Simulation summary

Crystal & Symmetry & Case & Theory & Remark & Result & measured \\
\hline
trigonal RbAu$_{3}$Se$_{2}$ & P$\bar{3}$m1, No. 164 & ε_[0001] = +0.75%, uniaxial & PBE & - & E$_{strained}$ − E$_{unstrained}$ 0.014 meV/atom; stress along the uniaxial loading direction (positive for tension) 0.039 GPa & - \\
orthorhombic In$_{2}$Ga$_{2}$P$_{3}$Sb & Cmm2, No. 35 & - & PET-OMAD-S (machine-learned potential) & without LO-TO splitting & highest phonon wavenumber at q = 0 (without LO–TO splitting) 317 cm^-1 & - \\
Li4HgGeO4 & C2/m & at 12 GPa & PBE & - & atomic volume 9.8 Å3/atom & - \\
epsilon-Ag3Sn & Pmmn & -1.2% biaxial strain in the (001) plane & MACE-MPA-0 (machine-learned potential) & - & E$_{strained}$ − E$_{unstrained}$ 1.367 meV/atom; mean in-plane stress σ$_{∥}$ (positive = tensile) -0.952 GPa & - \\
NiSBr & - & sheet, +3% uniaxial strain along a shortest lattice vector & PET-OMat-S (machine-learned potential) & - & E$_{strained}$ − E$_{unstrained}$ 5.578 meV/atom; uniaxial stress (tension positive) 2.218 N/m & - \\
ilmenite-type MnSnO$_{3}$ & - & ε$_{biax}$ = -2.25% in the (0001) plane & LDA & - & net magnetization 0.00 μ_B/atom & - \\
rhombohedral BaTiO$_{3}$ & - & at 3 gigapascals & HSE03 & - & calculated minimum direct energy gap 4.028 eV & BaTiO3 (P4mm) at ambient pressure: smallest direct gap = 3.05 eV (298 K, optical absorption) \\
TaW2MoN4 & P3m1 & +2.4% biaxial strain in the (0001) plane, other dimensions held & PW91 & - & DOS near E$_{F}$ (about ±0.2 eV) 0.734 states/eV per atom & - \\
cubic BaSrHfZrO$_{6}$ & F$\bar{4}$3m, No. 216 & ε$_{biax}$ = -2% in the (001) plane & r2SCAN & - & calculated energy gap 3.97 eV & - \\
BaHf$_2$O$_6$Sr & No. 123 & - & PBEsol & - & E$_{f}$ -3.40 eV per atom & - \\
trigonal CoZnO$_{2}$ & P3m1, No. 156 & NSP calculation & r2SCAN & - & atomic volume 10.9 Å3/atom & - \\
GeSi3O8 & C2/m & -3% biaxial strain in the (100) plane & PBE0@PBE & - & calculated minimum direct energy gap 7.044 eV & - \\